Calculated properties

Crystal	System	Method	Remark	Quadrupole coupling C_Q of ⁶⁷Zn [MHz]
InGaZnO4 in the amorphous state	Zn atom (bonded to 4 O; 2.50 Å from the defect) at interstitial H (charge +1; as a hydroxyl; nearest metals Zn at 2.5 Å, Ga at 2.5 Å, In at 2.6 Å, Zn at 2.6 Å and In at 2.9 Å)	LAK on r²SCAN geometries	such values missed their lab check; a learned potential made the glass; includes a lasting rearrangement of the glass	21.4